Measurements on SiC (R3m) find a density of 3.21 g/cm³ (15R). Measurements on SiC (phase not stated) find a cohesive energy of 6.34 eV per atom. GGA-PBE predicts that 15R-SiC (R3m, No. 160) has a density of 3.17 g/cm³ and a cohesive energy of 6.41 eV/atom.
r2SCAN+rVV10 predicts that Nb3CuSe6 (P6322, No. 182) has a density of 6.56 g/cm³, an energy above competing phases of 57 meV/atom, a cohesive energy of 4.93 eV/atom and a states at Fermi level of 0.45 per eV per atom.
As measured, CuAgS (Cmcm) has a density of 6.26 g/cm³ (stromeyerite, calculated from X-ray cell). r²SCAN predicts that CuAgS (Cmcm, No. 63) has a density of 6.14 g/cm³, an energy above competing phases of 17 meV/atom and a cohesive energy of 3.42 eV/atom.
r2SCAN+rVV10 gives Mg4TeSe2S (I-42m, No. 121) a density of 3.22 g/cm³, an energy above competing phases of 42 meV/atom and a cohesive energy of 3.66 eV/atom.
r²SCAN gives CeMgF6 (R-3) a density of 3.67 g/cm³, an energy above competing phases of 36 meV/atom and a cohesive energy of 5.26 eV/atom.
When AlPO4 (berlinite, P3121) is measured, the density is 2.64 g/cm³ (natural crystal). r2SCAN+rVV10 predicts that AlPO4 (Fddd, No. 70) has a density of 1.64 g/cm³, an energy above competing phases of 49 meV/atom and a cohesive energy of 5.95 eV/atom.
GGA-PBE predicts that VTi2Si4Sb2 (Cmcm, No. 63) has a density of 5.68 g/cm³, a cohesive energy of 4.84 eV/atom and a states at Fermi level of 0.32 per eV per atom.
GGA-PBE gives ZnBaSiO4 (Cc, No. 9) a density of 4.54 g/cm³, an energy above competing phases of 11 meV/atom and a cohesive energy of 5.41 eV/atom.
r²SCAN gives Ni3V2MgSb3 (Imm2, No. 44) a density of 7.11 g/cm³, an energy above competing phases of 24 meV/atom, a cohesive energy of 3.95 eV/atom and a states at Fermi level of 0.48 per eV per atom.
GGA-PBE predicts that AgMgEu2 (Amm2, No. 38) has a density of 5.78 g/cm³, an energy above competing phases of 66 meV/atom, a cohesive energy of 2.14 eV/atom and a states at Fermi level of 0.92 per eV per atom.
Experimentally, CoF2 (P42/mnm) has a density of 4.46 g/cm³ (298 K). r2SCAN+U predicts that CoF2 (P42/mnm) has a density of 4.58 g/cm³ and an energy above competing phases of -469 meV/atom.
r²SCAN gives Pd2RbSb2 (I4/mmm, No. 139) (no spin) a density of 6.43 g/cm³, a cohesive energy of 3.29 eV/atom and a states at Fermi level of 0.49 per eV per atom.
r2SCAN+rVV10 gives SiAsH (I-4, No. 82) a density of 3.24 g/cm³, an energy above competing phases of 82 meV/atom and a cohesive energy of 3.40 eV/atom.
r²SCAN gives Ni2Gd3 (R-3, No. 148) a density of 8.56 g/cm³, an energy above competing phases of 17 meV/atom, a cohesive energy of 4.51 eV/atom and a states at Fermi level of 0.73 per eV per atom.
GGA-PBE gives AgYGe (P63mc, No. 186) a density of 6.98 g/cm³, a cohesive energy of 4.11 eV/atom and a states at Fermi level of 0.13 per eV per atom.
r²SCAN gives Mg3Be2Si5N10 (P1) a density of 3.19 g/cm³ and a cohesive energy of 5.51 eV/atom.
r²SCAN gives RuMnBaSb2 (P4/nmm, No. 129) a density of 6.72 g/cm³, a cohesive energy of 3.96 eV/atom and a states at Fermi level of 0.28 per eV per atom.
r²SCAN predicts that PtNa2O3 (Fddd, No. 70) has a density of 7.20 g/cm³, an energy above competing phases of -107 meV/atom and a cohesive energy of 4.06 eV/atom.
r²SCAN predicts that Ir4CoFeZr2B2 (P4/mbm, No. 127) has a density of 13.78 g/cm³, an energy above competing phases of 68 meV/atom, a cohesive energy of 6.89 eV/atom and a states at Fermi level of 0.35 per eV per atom.
r2SCAN+rVV10 predicts that TaTlOI4 (C2, No. 5) has a density of 6.75 g/cm³, an energy above competing phases of 0 meV/atom and a cohesive energy of 3.88 eV/atom.
GGA-PBE gives Li3YNiSi2 (P4/nmm) a density of 3.11 g/cm³, a cohesive energy of 3.75 eV/atom and a states at Fermi level of 0.46 per eV per atom.
GGA-PBE gives IrLi3O4 (P2/c, No. 13) a density of 6.15 g/cm³, an energy above competing phases of -80 meV/atom, a cohesive energy of 4.56 eV/atom and a states at Fermi level of 0.36 per eV per atom.
r²SCAN gives TiCo2Sn2 (P-3m1) a density of 8.26 g/cm³, a cohesive energy of 4.27 eV/atom and a states at Fermi level of 0.079 per eV per atom.
r²SCAN gives AuAgLa (Imm2, No. 44) a density of 10.15 g/cm³, a cohesive energy of 4.03 eV/atom and a states at Fermi level of 0.754 per eV per atom.
r2SCAN+rVV10 gives CrBeCs2Cl6 (P21/m, No. 11) a density of 3.09 g/cm³, an energy above competing phases of 21 meV/atom and a cohesive energy of 3.65 eV/atom.
r²SCAN gives Rh2GdS (Cmcm, No. 63) a density of 8.78 g/cm³, an energy above competing phases of 231 meV/atom, a cohesive energy of 5.40 eV/atom and a states at Fermi level of 0.62 per eV per atom.
r²SCAN predicts that RhEuH2 (P4/mmm, No. 123) has a density of 8.54 g/cm³, an energy above competing phases of 27 meV/atom, a cohesive energy of 3.67 eV/atom and a states at Fermi level of 0.83 per eV per atom.
As measured, MnLiAs (LiMnP type, P4/nmm) has a density of 4.02 g/cm³ (measured density). r²SCAN predicts that MnLiAs (C2, No. 5) has a density of 4.15 g/cm³, an energy above competing phases of 389 meV/atom, a cohesive energy of 2.88 eV/atom and a states at Fermi level of 0.28 per eV per atom.
Experimentally, Sc2Si2O7 (C2/m) has a density of 3.3 g/cm³ (thortveitite). r²SCAN gives thortveitite (Sc2Si2O7) (C2/m, No. 12) a density of 3.39 g/cm³, an energy above competing phases of -31 meV/atom and a cohesive energy of 6.83 eV/atom.
r²SCAN gives CuLiF4 (P21/c, No. 14) a density of 3.96 g/cm³, an energy above competing phases of -16 meV/atom and a cohesive energy of 3.69 eV/atom.
r2SCAN+rVV10 predicts that CsCoO2 (Cmce) has a density of 5.05 g/cm³, an energy above competing phases of -1 meV/atom and a cohesive energy of 4.36 eV/atom.
r2SCAN+D4 gives P3N3Br3F3 (Cmc21, No. 36) a density of 2.97 g/cm³ and an energy above competing phases of 27 meV/atom.